tetragonal LaNiGe in P4/nmm by r²SCAN -> density of states within about 0.2 eV of the Fermi level 0.759 states/eV per atom
monoclinic Ba2PtAs2 in C2/m by WC -> density of states within about 0.2 eV of the Fermi level 0.418 states/eV per atom
(110) tetragonal TiMoSn surface in I4/mmm, 8.9-Å-thick slab by HSE -> density of states within about 0.2 eV of the Fermi level 0.666 states/eV per atom
Cs2Rh2NiS4 in Fmmm by GGA-PBEsol -> density of states within about 0.2 eV of the Fermi level 0.747 states/eV per atom, spin polarisation near the Fermi level -12.94 %, shear modulus (Hill average) 9.59 GPa, Young's modulus (Hill average) 25.43 GPa, largest spin moment on one atom 0.129 μB, Poisson's ratio (Hill average) 0.326
rhombohedral NiCu3Al in R3m by OFR2 -> density of states within about 0.2 eV of the Fermi level 0.535 states/eV per atom, largest spin moment on one atom 0.157 μB
orthorhombic Hf2Nb2CN2 in Imm2 by r²SCAN -> density of states within about 0.2 eV of the Fermi level 0.343 states/eV per atom
(10-10) hexagonal Ti2Al surface in P-62m, 13.0-Å-thick slab by r²SCAN -> density of states within about 0.2 eV of the Fermi level 0.657 states/eV per atom
ScNbP in Pnma, (001) surface, 12.3 Å film by GGA-PBEsol -> density of states within about 0.2 eV of the Fermi level 0.645 states/eV per atom
W2Mo3, (110)-cut slab, thickness ≈ 9 Å, Nb substituted for the outermost Mo by r²SCAN -> density of states within about 0.2 eV of the Fermi level 0.699 states/eV per atom
Rh3Cu in R-3m, (11-20) surface, 6.7 Å film by GGA-PBEsol -> density of states within about 0.2 eV of the Fermi level 1.556 states/eV per atom
TiNb2Si6 in C222, (001) surface, 6.6 Å film by r²SCAN -> density of states within about 0.2 eV of the Fermi level 0.874 states/eV per atom
tetragonal Nb2Co in I4/mcm by GGA-PBEsol -> density of states within about 0.2 eV of the Fermi level 0.893 states/eV per atom
(110) tetragonal YTi2Ru3 surface in P4/mmm, 6.6-Å-thick slab by r²SCAN (remark: doubtful) -> density of states within about 0.2 eV of the Fermi level 0.956 states/eV per atom
PtPd4Bi in C2/m, (010) surface, 8.5 Å film by HSE -> density of states within about 0.2 eV of the Fermi level 0.433 states/eV per atom
Ta2NbRu2Cu in P4mm, (110) surface, 6.4 Å film by HSE12s -> density of states within about 0.2 eV of the Fermi level 0.485 states/eV per atom
CoCu2 in P-6m2, (11-20) surface, 6.2 Å film by HSE -> density of states within about 0.2 eV of the Fermi level 0.284 states/eV per atom, spin polarisation near the Fermi level -25.80 %, largest spin moment on one atom 2.081 μB
(10-10) hexagonal Ca3RhIn3Ge2 surface in P-62m, 19.0-Å-thick slab by r²SCAN -> density of states within about 0.2 eV of the Fermi level 0.623 states/eV per atom
Zr6Ga2Al, (10-10) film, about 13 Å thick (on the ordered crystal's own axes), with In for the outermost Ga by GGA-PBEsol -> density of states within about 0.2 eV of the Fermi level 1.318 states/eV per atom
(010) monoclinic BaCuSn surface in C2/m, 4.4-Å-thick slab by r2SCAN+SOC -> density of states within about 0.2 eV of the Fermi level 0.552 states/eV per atom
MnGaSn, (001) film, about 12 Å thick, with Zn for the outermost Sn by HSE -> density of states within about 0.2 eV of the Fermi level 0.332 states/eV per atom, largest spin moment on one atom 3.632 μB
Fr2BiF6 in P-3m1, (10-10) surface, 11.4 Å film by r2SCAN+SOC (remark: doubtful: the average over energy may be far from the value at the Fermi level itself, and can even change the other way) -> density of states within about 0.2 eV of the Fermi level 0.576 states/eV per atom
orthorhombic PtPd5GeSi2 in Amm2 by HSE12s -> density of states within about 0.2 eV of the Fermi level 0.164 states/eV per atom
(110) tetragonal HfTiPdCu surface in P4mm, 6.8-Å-thick slab by HSE -> density of states within about 0.2 eV of the Fermi level 0.487 states/eV per atom
(10-11) rhombohedral Ti7Sn4 surface in R-3m, 14.3-Å-thick slab by r²SCAN -> density of states within about 0.2 eV of the Fermi level 0.982 states/eV per atom